Simulation summary

DD-PBE0 on HSE06 geometries gives B on C's site next to interstitial F in 4H-SiC (P63mc) (4H polytype, charge -1, spin 1/2, on the quasi-cubic site of C, about Cs symmetry, nucleus: Si with 3 C at 1.88 to 1.90 Å and 1 B at 1.91 Å, 1.91 Å from the atom with the most spin) (remark: this charge is never the stable one; the isotropic part lacks core polarization) a ²⁹Si isotropic hf coupling (Axx + Ayy + Azz)/3 of -28.1 MHz and a ²⁹Si anisotropic hyperfine parameter b (with A∥ = a + 2b) of -10.2 MHz.